DFT results

Crystal & Space group & Theory & Volume [Å³ per atom] \\
\hline
Mo$_2$Ta & Fd$\bar{3}$m & rMS-RPBEl & 16.9 \\
Al$_{12}$NbTa$_3$ & Im$\bar{3}$m & r²SCAN & 15.6 \\
Zn$_5$STe$_4$ & Imm2 & Stillinger-Weber (force field) & 26.5 \\
BAl$_2$P$_2$As & P3m1 & WC & 18.2 \\